Compound & Space group & Case & experimental value & Theory & Remark & Electron effective mass [electron masses] \\
\hline
beta-cuprous chloride & - & -0.8% uniaxial strain along [1-100] & unstrained CuCl (cubic (Td), F-43m): electron mass = 0.4 m_e (single crystal) & RPBE & - & 0.25 \\
monoclinic C$_{2}$GeSn & Cm & +0.5% biaxial strain in the (001) plane & - & GGA-PBEsol & - & 0.19 \\
orthorhombic S$_{3}$SeSn$_{2}$ & Pmc2$_{1}$ & +1.2% uniaxial strain along [010] & - & DFT-LDA & - & 0.30 \\
MoS$_{2}$Te$_{2}$W & - & ultrathin sheet, +4.8% biaxial strain in its plane & - & rev-vdW-DF2 & - & 0.38 \\
rhombohedral Al$_{6}$MoO$_{12}$ & R-3 & +2.25% shear strain between [11-20] and [1-100] & - & r²SCAN & doubtful & 6.68 \\
cubic GePtZr & F-43m & - & - & DFT-LDA & - & 1.10 \\
hexagonal C$_{2}$SiZr & P6$_{3}$mc & - & - & mBJ & - & 0.27 \\
rhombohedral CdMnSeTe & R3m & +2% uniaxial strain along [0001] & - & DFT-LDA & not the ground state; doubtful: the gap is so narrow that the bands may be inverted & 0.68 \\
monoclinic N$_{4}$O$_{4}$Ta$_{3}$V & Cm & - & - & GGA-PBEsol & doubtful & 1.81 \\
Ga3Al2N5 & I-4m2 & - & - & r²SCAN & - & 0.24 \\
rhombohedral AlAsGaSb & R3m & - & - & SCAN & doubtful & 0.21 \\
monoclinic Al$_{2}$O$_{8}$SbTa & P2 & - & - & r2SCAN+rVV10 & - & 0.80 \\
rhombohedral AgLiO$_{6}$Ta$_{2}$ & R32 & - & - & GGA-PBEsol & - & 0.60 \\
rhombohedral Al$_{2}$GaInO$_{6}$ & R3 & - & - & AM05 & - & 0.29 \\
orthorhombic thallium lead iodide & Cmcm & - & - & DFT-LDA & - & 0.35 \\
trigonal AgBr$_{2}$Cu & P3m1 & +0.5% biaxial strain in the (0001) plane & - & optB88-vdW & - & 0.18 \\
triclinic AgB$_{4}$Na$_{7}$O$_{10}$ & P1 & - & - & r²SCAN & - & 0.55 \\
cubic lead nickel tungstate & Fm-3m & +1% uniaxial strain along [001] & - & r²SCAN & - & 2.15 \\
orthorhombic Hg$_{3}$Pb$_{2}$SeTe$_{4}$ & Imm2 & - & - & GGA-PBEsol & - & 0.15 \\
tetragonal C$_{5}$GeSi$_{4}$ & I-4m2 & +0.8% biaxial strain in the (001) plane & - & GFN1-xTB (tight binding) & - & 0.42 \\
monoclinic Ge$_{4}$SSe$_{3}$ & Pm & +1.2% biaxial strain in the (001) plane & - & DFT-LDA & - & 0.25 \\
rhombohedral GaIn$_{3}$O$_{6}$ & R3 & -0.75% biaxial strain in the (0001) plane & - & RPBE & - & 0.18 \\
orthorhombic O$_{6}$Pb$_{2}$SnTi & Pmm2 & +2.25% shear strain between [100] and [001] & - & GGA-PBE & - & 0.82 \\
t-selenium & - & +1% uniaxial strain along [0001] & - & optB88-vdW & - & 0.11 \\